r2SCAN gives Cu (copper) (Fm-3m, No. 225) (in shear on (001) along [100], other stresses relaxed) a stored elastic energy under 1.4% shear deformation of 0.7 meV/atom, a stored elastic energy under 3.5% shear deformation of 3.9 meV/atom, a stored elastic energy under 7% shear deformation of 15.0 meV/atom, a stored elastic energy under 8.8% shear deformation of 22.3 meV/atom, a stored elastic energy under 10.5% shear deformation of 30.2 meV/atom and a stored elastic energy under 11.2% shear deformation of 33.4 meV/atom.
r2SCAN gives MgO (magnesia) (Fm-3m, No. 225) (in shear on (001) along [100], other stresses relaxed) a stored elastic energy under 1.4% shear deformation of 0.9 meV/atom, a stored elastic energy under 3.5% shear deformation of 5.6 meV/atom, a stored elastic energy under 7% shear deformation of 22.4 meV/atom, a stored elastic energy under 10.5% shear deformation of 50.1 meV/atom, a stored elastic energy under 14% shear deformation of 88.2 meV/atom and a stored elastic energy under 17.5% shear deformation of 135.8 meV/atom.
r2SCAN gives Ru (ruthenium metal) (Fm-3m, No. 225) (in tension along [100], other stresses relaxed) (remark: past the first instability in r2SCAN) an E_strain at tensile strain ε = 22.5% of 552.5 meV/atom, an E_strain at tensile strain ε = 25% of 646.2 meV/atom, an E_strain at tensile strain ε = 27.5% of 737.8 meV/atom and an E_strain at tensile strain ε = 30% of 828.0 meV/atom.
r2SCAN predicts that a periodically ordered alloy containing 1 S_N per 8 N lattice sites in AlN (aluminium nitride) (P6_3mc, No. 186) (wurtzite structure, neutral Al8N7S cell of symmetry P3m1, in shear on (10-10) along [-12-10], other stresses relaxed) (remark: run without spin, though a magnetic state lies lower at the highest stress) has a stored elastic energy under 1.4% shear deformation of 0.8 meV/atom, a stored elastic energy under 3.5% shear deformation of 5.1 meV/atom, a stored elastic energy under 7% shear deformation of 20.1 meV/atom, a stored elastic energy under 10.5% shear deformation of 44.3 meV/atom, a stored elastic energy under 14% shear deformation of 76.5 meV/atom and a stored elastic energy under 17.5% shear deformation of 115.1 meV/atom.
r2SCAN gives Al3Sc (scandium trialuminide) (Pm-3m, No. 221) (L12 structure, in tension along [100], other stresses relaxed) (remark: past the first instability in r2SCAN) an E_strain at tensile strain ε = 15% of 161.4 meV/atom, an E_strain at tensile strain ε = 17.5% of 203.1 meV/atom, an E_strain at tensile strain ε = 20% of 246.6 meV/atom, an E_strain at tensile strain ε = 22.5% of 292.3 meV/atom, an E_strain at tensile strain ε = 25% of 339.4 meV/atom and an E_strain at tensile strain ε = 27.5% of 387.4 meV/atom.
r2SCAN gives WSi2 (tungsten silicide) (I4/mmm, No. 139) (C11b structure, in compression along [100], other stresses relaxed) an elastic strain energy per atom under a compressive strain of 0.8% of 1.1 meV/atom, an elastic strain energy per atom under a compressive strain of 2% of 7.2 meV/atom, an elastic strain energy per atom under a compressive strain of 4% of 29.4 meV/atom, an elastic strain energy per atom under a compressive strain of 6% of 67.6 meV/atom, an elastic strain energy per atom under a compressive strain of 8% of 122.2 meV/atom and an elastic strain energy per atom under a compressive strain of 10% of 192.9 meV/atom.
r2SCAN predicts that an ordered alloy with In on 1 of 16 Si sites in Si (Fd-3m) (neutral Si15In cell of symmetry F-43m, in shear on (111) along [11-2], other stresses relaxed) has a stored elastic energy under 1.4% shear deformation of 0.5 meV/atom, a stored elastic energy under 3.5% shear deformation of 2.9 meV/atom, a stored elastic energy under 7% shear deformation of 11.9 meV/atom, a stored elastic energy under 10.5% shear deformation of 27.4 meV/atom, a stored elastic energy under 14% shear deformation of 48.8 meV/atom and a stored elastic energy under 17.5% shear deformation of 74.8 meV/atom.
r2SCAN predicts that Si3N4 (trisilicon tetranitride) (P6_3/m, No. 176) (β-Si3N4-type structure, in shear on (11-20) along [0001], other stresses relaxed) has a stored elastic energy under 1.4% shear deformation of 0.7 meV/atom, a stored elastic energy under 3.5% shear deformation of 4.4 meV/atom, a stored elastic energy under 7% shear deformation of 17.4 meV/atom, a stored elastic energy under 10.5% shear deformation of 38.7 meV/atom, a stored elastic energy under 14% shear deformation of 68.1 meV/atom and a stored elastic energy under 17.5% shear deformation of 105.0 meV/atom.